The reaction Hthd → C11H19O2* + H* (by C-H scission; Hthd = 2,2,6,6-tetramethyl-3,5-heptanedione (enol)) on pristine Cu(111) (A = 1.48 nm² per cell) was studied in r2SCAN+rVV10, where its Bader net atomic charge of the reacting Cu at the saddle point equals 0.18 e, its Bader net atomic charge of the reacting C at the saddle point equals -0.18 e and its Bader net atomic charge of the reacting H at the saddle point equals -0.14 e.